First-principles data

Crystal  Symmetry  Case  Theory  Remark  Quadrupole coupling eQVzz/h of ⁷³Ge [MHz]  Net spin on the atom (in its Voronoi cell) [electrons]
alpha-quartz GeO2  P3121  Al on Ge's site next to P on Ge's site, charge +1, spin 1/2, about C1 symmetry, nucleus: Ge with 4 O at 1.73 to 1.75 Å, 3.99 Å from the atom with the most spin  PBEsol on HSE06 geometries  HSE06, which gave the structure, may spread the hole too far  11.7  -0.001